DFT results

With SCAN, we obtain for V2MoPb (Ama2) a density of states N(E) averaged over approximately E$_{F}$ ± 0.2 eV of 0.446 states/eV per atom. Calculations on CoHf$_{3}$SSeTi$_{3}$ (P$\bar{6}$, hexagonal) (+0.8% equibiaxial strain in (0001)) with r²SCAN yield a density of states N(E) averaged over approximately E$_{F}$ ± 0.2 eV of 0.548 states/eV per atom, an E$_{strained}$ − E$_{unstrained}$ of 1.761 meV per atom and a mean biaxial stress (tension positive) of 1.899 GPa. With GGA-PBEsol, we obtain for O$_{3}$SbTi (R3m, rhombohedral) a density of states N(E) averaged over approximately E$_{F}$ ± 0.2 eV of 0.598 states/eV per atom, an electron spin polarization in an energy window around E$_{F}$ of 69.18 % and a largest single-site spin moment (m$_{max}$) of 0.676 μB. Calculations on Pd4FeNi4 (I4/mmm) with GGA-PBEsol yield a density of states N(E) averaged over approximately E$_{F}$ ± 0.2 eV of 0.892 states/eV per atom, an electron spin polarization in an energy window around E$_{F}$ of -61.01 % and a largest single-site spin moment (m$_{max}$) of 3.018 μB. Calculations on K$_{3}$MoS$_{4}$ (I$\bar{4}$3m, cubic) with WC yield a density of states N(E) averaged over approximately E$_{F}$ ± 0.2 eV of 0.541 states/eV per atom, an electron spin polarization in an energy window around E$_{F}$ of 67.75 % and a largest single-site spin moment (m$_{max}$) of 0.596 μB. With r²SCAN, we obtain for Ni$_{5}$PSn (P4/mmm, tetragonal) a density of states N(E) averaged over approximately E$_{F}$ ± 0.2 eV of 0.569 states/eV per atom, a G$_{VRH}$ of 68.21 GPa, a Hill-averaged Young's modulus of 183.1 GPa, a single-crystal elastic constant C11 of 278.8 GPa, a single-crystal elastic constant C12 of 157.1 GPa and a single-crystal elastic constant C13 of 147.7 GPa. With GGA-PBEsol, we obtain for CuPdTi$_{4}$ (P4/mmm, tetragonal) a density of states N(E) averaged over approximately E$_{F}$ ± 0.2 eV of 0.557 states/eV per atom, a G$_{VRH}$ of 57.91 GPa, a Hill-averaged Young's modulus of 153.5 GPa, a single-crystal elastic constant C11 of 237.7 GPa, a single-crystal elastic constant C12 of 68.91 GPa and a single-crystal elastic constant C13 of 132.5 GPa. Calculations on Al$_{2}$Au$_{2}$Sc$_{3}$Zn$_{2}$ (Cm, monoclinic) with GGA-PBEsol yield a density of states N(E) averaged over approximately E$_{F}$ ± 0.2 eV of 0.613 states/eV per atom, a G$_{VRH}$ of 53.79 GPa, a Hill-averaged Young's modulus of 136.9 GPa, a polycrystalline Poisson's ratio ν (Hill average) of 0.273, a polycrystalline longitudinal sound velocity of 4.790 km s⁻¹ and a S-wave velocity of the polycrystalline material of 2.677 km s⁻¹. With GGA-PBEsol, we obtain for LaCoIn6 (P4/mmm) a density of states N(E) averaged over approximately E$_{F}$ ± 0.2 eV of 0.441 states/eV per atom, a G$_{VRH}$ of 32.04 GPa, a Hill-averaged Young's modulus of 83.18 GPa, a single-crystal elastic constant C11 of 106.9 GPa, a single-crystal elastic constant C12 of 51.94 GPa and a single-crystal elastic constant C13 of 50.27 GPa. With vdW-DF3-opt1, we obtain for AgSbTe$_{2}$ (silver antimony telluride) (Cmmm, orthorhombic) (at the lattice parameters of AuSbTe$_{2}$) a density of states N(E) averaged over approximately E$_{F}$ ± 0.2 eV of 0.421 states/eV per atom. Calculations on 1T-titanium diselenide ([1$\bar{1}$00] axis strained by +1.5%, remaining dimensions unchanged) with r2SCAN+D3(BJ) yield a density of states N(E) averaged over approximately E$_{F}$ ± 0.2 eV of 0.211 states/eV per atom, an average Fermi velocity of 2.989 10⁵ m/s, an E$_{strained}$ − E$_{unstrained}$ of 1.716 meV per atom and a uniaxial tensile stress (negative in compression) of 1.802 GPa. Calculations on GeLuZn (P6$_{3}$/mmc, hexagonal) (at the lattice parameters of LaZnGe) with HSE yield a density of states N(E) averaged over approximately E$_{F}$ ± 0.2 eV of 0.373 states/eV per atom. Calculations on Au6In2Bi (C2/m) with BEEF-vdW yield a density of states N(E) averaged over approximately E$_{F}$ ± 0.2 eV of 0.367 states/eV per atom. Calculations on MnCo7 (Fm-3m) (+1% biaxial strain in the (110) plane) with r²SCAN yield a density of states N(E) averaged over approximately E$_{F}$ ± 0.2 eV of 0.590 states/eV per atom, an electron spin polarization in an energy window around E$_{F}$ of -54.21 % and a largest single-site spin moment (m$_{max}$) of 3.268 μB. With MGGAC, we obtain for CoMoRu (Amm2, orthorhombic) (-0.5% equibiaxial strain in (001)) a density of states N(E) averaged over approximately E$_{F}$ ± 0.2 eV of 0.883 states/eV per atom. Calculations on CoTa (Pm$\bar{3}$m, cubic) (-2% equibiaxial strain in (001)) with r2SCAN+SOC (remark: not the ground state) yield a density of states N(E) averaged over approximately E$_{F}$ ± 0.2 eV of 0.375 states/eV per atom, a largest single-site spin moment (m$_{max}$) of 1.634 μB and a largest orbital moment magnitude on any atom of 0.089 μB.